DFT results

r2SCAN+SOC gives CaRh2TlSi (I4mm) (at 5 GPa) an average volume per atom of 18 Å^3/atom.

PBEsol+DMFT predicts that Y3RhAl3Ge2 (P-62m) has a max. long-lived d moment (PM state) of 0.006 Bohr magnetons, a max. d-shell μ_inst of 1.173 Bohr magnetons and a quasiparticle mass renormalization of 1.012.

MS1 predicts that YLaSe4 (C2/m) has a ΔHf of -1.7 eV atom⁻¹.

HSE predicts that Zn2Pb2SeSTe2 (Pm) has a ΔHf of -0.5 eV atom⁻¹.

GAM predicts that In2Al2PBi3 (R3m) has a N(E) within ~0.2 eV of EF of 0.149 states/eV per atom.

GFN1-xTB (tight binding) predicts that GaInN2 (I-42d) (+0.5% biaxial strain in the (001) plane) has an average volume per atom of 15 Å^3/atom.

r2SCAN+D3(BJ) predicts that Y2Ir2In (Immm) has an average volume per atom of 21 Å^3/atom.

LC-ωPBE gives Ga6NP4As (R3) a calculated band gap of 5.9 eV.

HSE gives BaSrCdMoO6 (F-43m) a lowest optical phonon frequency at Γ (imaginary shown as negative) of -153.3 cm⁻¹.

SevenNet-l3i5 (machine-learned potential) gives Y6Ge2TeSe3 (C2) a K0 of 61 GPa.

r²SCAN gives AlBP2 (R3m) (at 2 GPa) an average volume per atom of 16 Å^3/atom.

r²SCAN predicts that MgSrAsBr (P4/nmm) has an orientationally averaged effective hole mass (harmonic average) of 1.059 mₑ.